When F on O's site next to N on O's site in α-SnO (space group P4/nmm) (charge 0, atom: Sn with 1 N at 2.16 Å, 2 O at 2.17 to 2.29 Å and 1 F at 2.44 Å, 2.2 Å from the defect) is calculated with HSE06 ΔSCF on r2SCAN geometries (remark: such values missed their lab check, which had only other elements), the change in tin 3d binding energy from its perfect-crystal value is -0.17 eV.